Compound; Space group; Theory; Remark; Result; lab value
trigonal MgCl₂(0001)/cubic InAs(110) junction; -; r²SCAN+rVV10; -; "work of separation per unit area 0.150 J/m2; shortest interfacial contact distance 3.47 Å; potential step due to the interface dipole -0.0986 eV"; -
bcc Nb(110)/orthorhombic GeS(100) stack; -; r²SCAN+rVV10 with HSE06 band edges; this method failed a lab check: a barrier's change between two metals on one substrate; "Φ_Bn 0.918 eV; Φ_Bp 0.771 eV"; -
Fm-3m Pt(111) on Fm-3m RbBr(100); -; r²SCAN+rVV10 with HSE06 band edges; this method failed a lab check: a barrier's change between two metals on one substrate; "Φ_Bn 2.64 eV; Φ_Bp 2.72 eV"; -
δ-Ni₂Si(001)/tetragonal TeO₂(100) junction; -; r²SCAN+rVV10; this method failed a lab check: work of separation; work of separation per unit area 2.01 J/m2; -
orthorhombic ScAlN₂(010) [wurtzite (10-10)] covered by cubic CaO(100); -; r²SCAN+rVV10 with HSE06 band edges; -; "band offset VBM(CaO) − VBM(ScAlN₂) -1.39 eV; band offset CBM(CaO) − CBM(ScAlN₂) -0.292 eV"; -
F-43m AlAs(100) on F-43m ZnSe(100), fit 2; -; r²SCAN+rVV10 with HSE06 band edges; -; "band offset VBM(AlAs) − VBM(ZnSe) 0.123 eV; band offset CBM(AlAs) − CBM(ZnSe) -0.239 eV"; the interface of ZnSe with AlAs: valence band offset = 0.4 eV (AlAs's edge is the higher)
cubic NaBr(110)/hexagonal Ba₄Ta₂O₉(10-10) junction; -; r²SCAN+rVV10; -; "work of separation per unit area 0.688 J/m2; shortest interfacial contact distance 2.29 Å; potential step due to the interface dipole 1.70 eV"; -
fcc Pt(111)/hexagonal Ti₂AlC(0001) junction; -; r²SCAN+rVV10; -; "work of separation per unit area 6.25 J/m2; shortest interfacial contact distance 2.47 Å; contact potential V_c 0.918 eV"; -
Al(001)/rhombohedral trifluoride-type AlF₃(01−12) stack; -; r²SCAN+rVV10; -; interface distance d_int 1.77 Å; -
Fm-3m BaF2(111) on Fd-3m Si(110), fit 2; -; r²SCAN+rVV10 with HSE06 band edges; -; "band offset VBM(BaF₂) − VBM(Si) -5.84 eV; band offset CBM(BaF₂) − CBM(Si) 1.88 eV"; -
marcasite-type CuSe₂(010)/tetragonal SnO₂(101) junction; -; r²SCAN+rVV10; -; "shortest interfacial contact distance 1.83 Å; potential step due to the interface dipole -0.821 eV"; -
film of YSi on GaP(001); -; DFT (r2SCAN); -; areal energy density of the interface -0.346 J/m2; -
monolayer GeSe on HfN(100); -; r²SCAN+rVV10 with HSE06 band edges; "the sheet didn't stay whole; this method failed a lab check: a barrier's change between two contacts, against spectra"; "Φ_Bn 0.414 eV; Φ_Bp 1.46 eV"; -
D03 LaMg₃(110)/tetragonal MgF₂(110) stack; -; r²SCAN+rVV10 with HSE06 band edges; this method failed a lab check: a barrier's change between two metals on one substrate; "Φ_Bn 2.06 eV; Φ_Bp 7.57 eV"; -
P63mc AlN(11-20) on R-3m B6O(01-12); -; r²SCAN+rVV10; -; "work of separation per unit area 3.69 J/m2; shortest interfacial contact distance 1.52 Å; potential step due to the interface dipole -1.01 eV"; -
I4/mmm In(001) on I-42d AgGaS2(110); -; r²SCAN+rVV10; -; "shortest interfacial contact distance 2.58 Å; potential step due to the interface dipole -1.18 eV"; -
film of Ir on ZnS(001); -; DFT (r2SCAN); -; areal energy density of the interface 2.02 J/m2; -
junction between In₀.₄₃₇₅Ga₀.₅₆₂₅Sb and AlAs₀.₂₅Sb₀.₇₅, coherently strained to (001)-oriented In₀.₁₂₅Al₀.₈₇₅Sb; -; HSE06 + spin-orbit coupling; -; "band offset CBM(AlAs₀.₂₅Sb₀.₇₅) − CBM(In₀.₄₃₇₅Ga₀.₅₆₂₅Sb) 0.421 eV; band offset VBM(In₀.₄₃₇₅Ga₀.₅₆₂₅Sb) − VBM(AlAs₀.₂₅Sb₀.₇₅) 0.519 eV; computed E_g(In₀.₄₃₇₅Ga₀.₅₆₂₅Sb) 0.279 eV; computed E_g(AlAs₀.₂₅Sb₀.₇₅) 1.22 eV"; -
cubic CsCl(110)/tetragonal CuGaS₂(101) junction; -; r²SCAN+rVV10; -; "work of separation per unit area 0.390 J/m2; shortest interfacial contact distance 2.25 Å; potential step due to the interface dipole -1.76 eV"; -
bcc W(110)/trigonal SiO₂(10-10) junction; -; r²SCAN+rVV10; -; shortest interfacial contact distance 2.08 Å; -
SiC(111)B [F-43m] covered by hexagonal ZnO(10-10); -; r²SCAN+rVV10 with HSE06 band edges; -; "band offset VBM(ZnO) − VBM(SiC) -2.28 eV; band offset CBM(ZnO) − CBM(SiC) -1.98 eV"; the interface of ZnO with SiC (4H): valence band offset = 1.61 eV (in size, (0001) face, type II, 8 degree miscut substrate, photoemission), conduction band offset = 1.5 eV (in size, (0001) face, type II, 8 degree miscut substrate, photoemission)
cubic NaBr(110)/tetragonal Cu₂HgSiTe₄(110) junction, coincidence cell 3; -; r²SCAN+rVV10; -; "work of separation per unit area 0.421 J/m2; shortest interfacial contact distance 2.39 Å; potential step due to the interface dipole -0.704 eV"; -
junction between ZnO and Mg₀.₂₅Cd₀.₁₈₇₅Zn₀.₅₆₂₅O, coherently strained to (10−10)-oriented ZnO; -; HSE06 + spin-orbit coupling; -; "band offset CBM(Mg₀.₂₅Cd₀.₁₈₇₅Zn₀.₅₆₂₅O) − CBM(ZnO) -0.0812 eV; computed E_g(ZnO) 2.47 eV; computed E_g(Mg₀.₂₅Cd₀.₁₈₇₅Zn₀.₅₆₂₅O) 2.59 eV"; -
RuO₂(110) contact to 1L-Bi₂Te₃; -; r²SCAN+rVV10; -; "work per unit area to rigidly separate the interface 0.539 J/m2; vertical distance between the monolayer and the surface 2.02 Å; WF of the contact 5.50 eV; vacuum level shift on adding the 2D layer -0.781 eV"; -
C2/c BiVO4(010) on I41/a CaWO4(001); -; r²SCAN+rVV10; -; "work of separation per unit area 1.34 J/m2; shortest interfacial contact distance 2.45 Å; potential step due to the interface dipole 0.295 eV"; -
trigonal BaSb₂O₆(10-11) covered by monoclinic BiO₂(100), coincidence cell 2; -; r²SCAN+rVV10 with HSE06 band edges; -; "band offset VBM(BiO₂) − VBM(BaSb₂O₆) 2.32 eV; band offset CBM(BiO₂) − CBM(BaSb₂O₆) -0.239 eV"; -
film of Sn on GaAs(001); -; DFT (r2SCAN); -; areal energy density of the interface 0.456 J/m2; -
film of Tl on InAs(001); -; DFT (r2SCAN); -; areal energy density of the interface 0.561 J/m2; -
cubic CoSi₂(111)/cubic NaCl(100) junction; -; r²SCAN+rVV10; -; "shortest interfacial contact distance 3.03 Å; potential step due to the interface dipole 0.503 eV"; -
R-3c GaF3(10-14) on Pbcn MgNb2O6(010); -; r²SCAN+rVV10; -; "work of separation per unit area 1.36 J/m2; shortest interfacial contact distance 1.92 Å; potential step due to the interface dipole 2.93 eV"; -
Ni₄Be₂Zn; No. 107; DFT (r2SCAN); -; "G-modulus 98 GPa; tensile modulus 251 GPa"; -
Mg₃Pt/a-HfO₂ interface; -; DFT (r2SCAN); a learned potential made the glass; separated-electrode WF 3.41 eV; -